According to TM, a Zr-on-Ca substitution (Zr$_{\mathrm{Ca}}$) in Ca$_2$Pd$_3$AuAl$_4$ (P$\bar{4}$m2) (1 in every 8 substituted) has a density of states within about 0.4 eV of the Fermi level of 0.532 states/eV per atom.

According to mBEEF, Y substituting for Hf in Hf2Si (I4/mcm) (1 in 16) has a density of states within about 0.4 eV of the Fermi level of 0.515 states/eV per atom.

According to DFT (LDA), Y3RhIn2Al3 (P31m) has a density of states within about 0.4 eV of the Fermi level of 0.451 states/eV per atom.

According to DFT-PBEsol, Zr2MnZn (P4/mmm) has a density of states within about 0.4 eV of the Fermi level of 0.912 states/eV per atom.

According to DFT-PBEsol, PdTeI (P4$_2$/mmc) (remark: doubtful) has a density of states within about 0.4 eV of the Fermi level of 0.407 states/eV per atom.

According to DFT (LDA), HfNi$_4$Al$_3$ (R$\bar{3}$m) has a density of states within about 0.4 eV of the Fermi level of 0.527 states/eV per atom.

According to DFT (LDA), a Cd-on-Ru substitution (Cd$_{\mathrm{Ru}}$) in marcasite-type RuN$_2$ (1 in every 8 substituted) has a density of states within about 0.4 eV of the Fermi level of 0.430 states/eV per atom.

At the r2SCAN+rVV10 level, a neutral Rh monovacancy (V$_{\mathrm{Rh}}$) (next to 4 Ni and 8 Rh) in Rh$_4$Ni (I4/mmm) (25-atom host supercell) shows a density of states within about 0.4 eV of the Fermi level of 1.449 states/eV per atom.

At the SG4 level, Ti$_3$Si$_2$ (P4/mbm) shows a density of states within about 0.4 eV of the Fermi level of 0.780 states/eV per atom.

At the DFT-PBEsol level, a Li-on-Mn substitution (Li$_{\mathrm{Mn}}$) in MnFe$_4$Co$_3$ (R$\bar{3}$m) (1 in every 4 substituted) shows a density of states within about 0.4 eV of the Fermi level of 0.792 states/eV per atom, a spin polarisation near the Fermi level of 15.50 %, a net spin moment of the cell of 65.5 μB and a largest spin moment on one atom of 2.666 μB.

At the DFT-r2SCAN level, HfNbAg2Ge4 (Imma) shows a density of states within about 0.4 eV of the Fermi level of 0.230 states/eV per atom and an energy of mixing from HfAgGe2 and NbAgGe2 in the P4/nmm structure of -6.434 meV/atom.

According to DFT-r2SCAN, Cu$_3$SbTe$_4$ (I$\bar{4}$2m) has a density of states within about 0.4 eV of the Fermi level of 0.355 states/eV per atom.